Computed values

- 4H-SiC (space group No. 186), vanadium atom occupying a Si lattice site next to an As atom occupying a Si lattice site, 4H phase, S = 1/2 center at the Si h site and Si k site, net charge +1 e, local symmetry close to Cs: PBEsol on HSE06 geometries net spin on all the As atoms 0.02 electrons, net spin on all the C atoms 0.01 electrons, net spin on all the Si atoms 0.08 electrons, net spin on all the V atoms 0.89 electrons
- (OH + H)/Si(100)-(2×1) (one pair per dimer, all OH on one side of the row), Si atom (in a molecule with no bond to the surface; bonded to N and 3 C; one of 2 alike) of intact adsorbed SiMe3(NHSiMe3), adsorbed at an areal density of 0.85/nm²: HSE06 ΔSCF on r2SCAN+rVV10 geometries (remark: its lab check passed, but had no case like this; the surface is metastable, as it has a lower form) core-level Si 2p3/2 binding energy (from the vacuum level of the adsorbate-free surface, calibrated to one measured line) 105.10 eV, core-level Si 2p3/2 binding-energy shift (relative to the substrate's own line) 1.42 eV
- amorphous In-Ga-Zn oxide (In:Ga:Zn = 1:3:2), Ga atom (bonded to 4 O; to 5 O without the defect; 2.00 Å from the defect) at an O vacancy (charge 0; the missing O was bonded to 1 In, 1 Ga and 2 Zn; nearest metals In at 1.5 Å, Zn at 1.8 Å, Ga at 2.0 Å, Zn at 2.5 Å and Ga at 3.6 Å): r2SCAN meta-GGA (remark: not checked against measurements; a learned potential made the glass; with the core hole its sign may differ) initial-state Ga 1s binding-energy shift (relative to its element's mean in the defect-free film) -0.08 eV, initial-state Ga 1s binding-energy shift (relative to the same atom without the defect) 0.50 eV
- crystalline Si3Ge (P-4m2) with 3.8×10²⁰ cm⁻³ of Sb impurities at 1.04% Si-site occupancy, chemically ordered alloy, neutral supercell dopants, site coordinated by 2 Si + 2 Ge, host r2SCAN lattice constants, mm2 site symmetry: r2SCAN meta-GGA (remark: the same calculation in HSE06 missed its lab check; another form is close in energy, and other methods may prefer it) change from spin-orbit coupling in the optical effective mass (undoped host with as many electrons in rigid bands) 0.0 %
- hafnon (HfSiO4), P(Si)–N(O) center, charge +1, spin 1/2, about Cs symmetry, nucleus: O with 1 P at 1.54 Å and 2 Hf at 2.21 to 2.36 Å, 2.66 Å from the atom with the most spin, mean of 2 alike: r2SCAN on HSE06 geometries quadrupole coupling eQVzz/h of ¹⁷O -5.21 MHz, net spin on the atom (in its Voronoi cell) 0.031 electrons
- CCC* → C2* + C* on O-precovered Ru(10-15) (14.8 O/nm²), slab area 1.35 × 10⁻¹⁴ cm² per cell: harmonic transition-state theory on optB88-vdW//rev-vdW-DF2 (remark: the same calculation in rev-vdW-DF2 missed its lab check on clean surfaces' barriers; the surface itself rearranges; the layer rearranges into a higher form than its reference, and a lower one may exist; the search may have missed a lower arrangement of the layer; only an estimate, as no saddle converged) log10 of the forward rate constant in s⁻¹ (200 °C) 6.0, log10 of the forward rate constant in s⁻¹ (300 °C) 7.2, log10 of the forward rate constant in s⁻¹ (400 °C) 8.1, log10 of the backward rate constant in s⁻¹ (300 °C, per site at unit coverages) 4.3
- MgO (space group Fm-3m), Er on Mg's site, charge +1: PBEsol (partly with r2SCAN force constants) + T-matrix (remark: not checked against measurements; the defect's scattering is probably a little low; a charged defect's resonance can depend on the cell's size) lowest resonant phonon-scattering frequency (sharp or broad, from the scattering phase shifts) 3.9 THz
- clean Si0.5Ge0.5(001)-2×1, band of the Si-H stretch of SiH bonded to two Ge and Si (one mode per cell) at the reacting site after the step GeH4(g) → GeH3* + H* (at the two atoms of one dimer (bare Si and bare Si)), 2.5 nm² cell: r2SCAN+rVV10 (remark: not checked against measurements; the product may have lower forms) infrared intensity (per cell, field normal to the surface) 15 km/mol